{"compound": "N on O's site near the interface of SiO2 on the polar faces of GaN", "system": "1.3 Å into the amorphous SiO2 from interface 1, the Ga face, (0001), of GaN against SiO2, at a site bonded to 1 Ga + 1 Si", "method": "TASK", "remark": "one site in one model; the same calculation in HSE06 missed its lab check", "0/-1 CTL relative to the GaN VBM [eV]": 1.33}